Q: What does WC give for hexagonal Y₂ScAlO₆ (#187) (at a pressure of 3 GPa)?
A: The effective mass of electrons is 0.87 m0.

Q: What does PET-OMat-S (machine-learned potential) give for Ni2CN (P4/mmm)?
A: The isotropic shear modulus μ (Hill approximation) is 61.02 GPa, the polycrystalline Young's modulus (Hill) is 168.9 GPa, the c11 is 323.3 GPa, the c12 is 217.5 GPa, the c13 is 197.3 GPa and the c33 is 316.3 GPa.

Q: What does DFT (PBE) give for FeCo2PdB4 (Pm) (remark: doubtful)?
A: The near-Fermi-level density of states (DOS, window half-width ≈ 0.2 eV) is 0.230 states/eV per atom.

Task: estimate the PET-MAD-S 1.6+D3(BJ) (machine-learned potential) result for Ga2AlSb3 (Cm) (Cm order).
Answer: relative energy vs. Cc ordering -0.689 meV per atom

Task: estimate the DFT (r2SCAN) result for cubic ordered Sn₀.₆₂₅Ge₀.₃₇₅ (#215).
Answer: near-Fermi-level density of states (DOS, window half-width ≈ 0.2 eV) 0.028 states/eV per atom, isotropic shear modulus μ (Hill approximation) 31.74 GPa, polycrystalline Young's modulus (Hill) 78.78 GPa, c11 81.32 GPa, c12 35.46 GPa and c44 39.45 GPa

Task: estimate the DFT (PBEsol) result for monoclinic ordered Ga₀.₂₅Al₀.₇₅P (#9).
Answer: average volume per atom 20.4 Å³ per atom

Q: What does r2SCAN+rVV10 give for trigonal divanadium nitride (#164)?
A: The near-Fermi-level density of states (DOS, window half-width ≈ 0.2 eV) is 0.545 states/eV per atom and the average Fermi velocity is 4.149 10⁵ m/s.

Task: estimate the WC result for tetragonal SrSe₂ (#140).
Answer: theoretical E_g (direct) 1.360 eV

Q: What does DFT (PBEsol) give for trigonal Mg₃CdZn₂Se₆ (#156) (with the lattice vectors of Mg₃CdZn₂S₆)?
A: The effective mass of electrons is 0.14 m0.

Task: estimate the SevenNet-l3i5 (machine-learned potential) result for tetragonal Sr₂MnCoO₆ (#123) (-2% uniaxial deformation along [110]).
Answer: strain energy E_s -4.680 meV per atom and uniaxial tensile stress (negative in compression) 1.458 GPa

Q: What does RPBE give for a freestanding sheet of NbSnS₄ (uniaxial strain of +1.5% in the sheet plane, transverse to the shortest primitive vector)?
A: The near-Fermi-level density of states (DOS, window half-width ≈ 0.2 eV) is 0.449 states/eV per atom.

Q: What does DFT (PBEsol) give for In3AsSb2 (P3m1) (+1.5% biaxial strain in the (0001) plane) (remark: doubtful)?
A: The near-Fermi-level density of states (DOS, window half-width ≈ 0.2 eV) is 0.047 states/eV per atom.